Calculated properties

adsorbed Ti(CH₃)Br₃ on Al-terminated Al₃Ti(110) | rev-vdW-DF2 | longest C-H bond length within the adsorbate 1.11 Å